First-principles data

With r²SCAN, we obtain for ScHf2Ga2 (P4/mbm) a field gradient Vzz (Sc) of 1.69 ×10²¹ V/m², a field gradient's asymmetry (Sc) of 0.00, a quadrupole coupling size (Sc) of 8.99 MHz, a highest NQR line (Sc) of 1.93 MHz, a field gradient Vzz (Hf) of 9.36 ×10²¹ V/m² and a field gradient's asymmetry (Hf) of 0.09.

With r²SCAN, we obtain for monoclinic ZnTiNb2O8 (P2, No. 3) a field gradient Vzz (Zn) of 3.92 ×10²¹ V/m², a field gradient's asymmetry (Zn) of 0.38, a quadrupole coupling size (Zn) of 11.6 MHz, a highest NQR line (Zn) of 3.38 MHz, a field gradient Vzz (Ti) of -3.58 ×10²¹ V/m² and a field gradient's asymmetry (Ti) of 0.60.

Calculations on hexagonal ScTiB4 (P6/mmm, No. 191) with r²SCAN yield a field gradient Vzz (Sc) of 1.42 ×10²¹ V/m², a field gradient's asymmetry (Sc) of 0.00, a quadrupole coupling size (Sc) of 7.54 MHz, a highest NQR line (Sc) of 1.62 MHz, a field gradient Vzz (Ti) of 1.44 ×10²¹ V/m² and a field gradient's asymmetry (Ti) of 0.00.

Calculations on rhombohedral VW7 (R-3m, No. 166) with r²SCAN yield a field gradient Vzz (V) of 0.50 ×10²¹ V/m², a field gradient's asymmetry (V) of 0.00, a quadrupole coupling size (V) of 0.630 MHz and a highest NQR line (V) of 0.135 MHz.

With r²SCAN, we obtain for tetragonal TiCoPt2 (P4/mmm, No. 123) a field gradient Vzz (Ti) of -0.82 ×10²¹ V/m², a field gradient's asymmetry (Ti) of 0.00, a quadrupole coupling size (Ti) of 4.91 MHz, a highest NQR line (Ti) of 1.05 MHz, a field gradient Vzz (Co) of 1.83 ×10²¹ V/m² and a field gradient's asymmetry (Co) of 0.00.

With r²SCAN, we obtain for monoclinic Sc3Co2Ga7 (P2/m, No. 10) a field gradient Vzz (Co) of -1.04 ×10²¹ V/m², a field gradient's asymmetry (Co) of 0.05, a quadrupole coupling size (Co) of 10.5 MHz and a highest NQR line (Co) of 2.25 MHz.

Calculations on tetragonal Sc5Te4 (I4/m, No. 87) with r2SCAN+rVV10 yield a field gradient Vzz (Te) of 2.66 ×10²¹ V/m² and a field gradient's asymmetry (Te) of 0.16.

Calculations on cubic Ag7Se (Fm-3m, No. 225) with r²SCAN yield a field gradient Vzz (Se) of 0.00 ×10²¹ V/m².

Calculations on rhombohedral PbMn3(BO3)4 (R32, No. 155) with r2SCAN+U yield a field gradient Vzz (Pb) of -8.90 ×10²¹ V/m², a field gradient's asymmetry (Pb) of 0.00, a field gradient Vzz (Mn) of -5.30 ×10²¹ V/m², a field gradient's asymmetry (Mn) of 0.12, a quadrupole coupling size (Mn) of 42.3 MHz and a highest NQR line (Mn) of 12.7 MHz.

Calculations on monoclinic La3YSc4O12 (Pm, No. 6) with r²SCAN yield a field gradient Vzz (Y) of -8.48 ×10²¹ V/m² and a field gradient's asymmetry (Y) of 0.55.

Calculations on Zr6Fe7Al16 (Fm-3m) with r²SCAN yield a field gradient Vzz (Zr) of 6.73 ×10²¹ V/m², a field gradient's asymmetry (Zr) of 0.00, a quadrupole coupling size (Zr) of 28.7 MHz and a highest NQR line (Zr) of 8.60 MHz.

Calculations on orthorhombic AgCuSbO4 (Imma, No. 74) with r2SCAN+U yield a field gradient Vzz (Ag) of 5.34 ×10²¹ V/m², a field gradient's asymmetry (Ag) of 0.97, a field gradient Vzz (Cu) of -11.0 ×10²¹ V/m², a field gradient's asymmetry (Cu) of 0.30, a quadrupole coupling size (Cu) of 58.7 MHz and a highest NQR line (Cu) of 29.8 MHz.